Zr on Si's site at the double Shockley stacking fault (6,2) on (0001) in SiC in P63mc (4H polytype, Zhdanov numbers counted towards the Si face, charge 0, relative to its cubic site in the bulk) was studied in HSE06 on r2SCAN geometries (VASP) (remark: not checked against measurements), where its site energy (0.9 Å from the fault's middle towards the anion face, in cubic stacking) equals 0.223 eV, its site energy (1.6 Å from the fault's middle towards the cation face, in cubic stacking) equals 0.222 eV and its site energy (4.1 Å from the fault's middle towards the cation face, in cubic stacking) equals 0.214 eV.
Within HSE06 on r2SCAN geometries (VASP), interstitial chromium at an extrinsic stacking fault (ESF) on the (111) plane of Ge in Fd-3m, cubic (charge q = +1, vs. its ground-state bulk site) (remark: not checked against measurements) is found to have a site energy (0.5 Å from the fault's middle, beside 4 Ge) of -0.033 eV and a site energy (3.3 Å from the fault's middle, beside 6 Ge) of -0.112 eV.